Simulation summary

We ran MACE-MPA-0 (machine-learned potential) on Ru2Pt2NiAl5 [P4/mmm] and found that its lowest optical-branch frequency at the BZ center (negative for an imaginary mode) is 56.60 cm-1.
We ran r2SCAN+rVV10 on Co_Si (site 1 of 2) in orthorhombic iron disilicide (1 in 16) and found that its net μ_spin per cell is 5 μB and its highest spin moment of any atom is 1.800 μB.
We ran DFT-r2SCAN on a (11-20)-oriented trigonal CsKCd2Sb2 surface [P-3m1, #164] (9.6 Å film) and found that its calculated direct band gap is 1.159 eV.
When tetragonal HfVTa4Si4 [P4/m, #83] is calculated with LAK, the average DOS within approximately ±0.4 eV of the Fermi level is 0.471 states/eV per atom.
When the (100) surface of Tl2HgGeTe4 [I-42m] (12.5 Å film) is calculated with DFT-HSE06, the electron affinity is 4.41 eV.
We ran DFT-PBEsol on monoclinic Hf4ZrC2N3 [C2/m, #12] and found that its Debye temperature from elastic wave velocities is 570.1 K.
We ran HSE12 on a (110)-oriented monoclinic RbSnCl2I surface [P2_1/m, #11] (9.2 Å film) and found that its calculated direct band gap is 4.286 eV.
When V_Cu^× (site 1 of 2) in tetragonal Y5ScCu4 [P4/mmm, #123] (40-atom cell) is calculated with DFT-r2SCAN, the average outward displacement of the defect's nearest neighbors is -0.011 Å and the maximum host-atom displacement is 0.113 Å.
When P_O (next to 2 Ru and 1 W) in orthorhombic RuWO5 [Amm2, #38] (1 in 20) is calculated with DFT-r2SCAN, the length of lattice vector a is 3.725 Å, the cell length b is 3.841 Å, the c-axis length is 13.15 Å, the average nearest-neighbor distance at the 3-coordinate dopant site is 2.325 Å and the change in average atomic volume is 4.715 %.
We ran DFT (LDA) on the (110) surface of Ir4RhAl5 [P4/mmm] (8.5 Å film) and found that its vacuum work function is 5.19 eV.
When a (110)-oriented monoclinic Ta2SnO6 surface [C2/m, #12] (7.1 Å film) is calculated with DFT-r2SCAN, the valence band maximum below the vacuum level is 5.89 eV.
We ran DFT-PBEsol on Ta3WC3 [R3m] and found that its average DOS within approximately ±0.4 eV of the Fermi level is 0.398 states/eV per atom.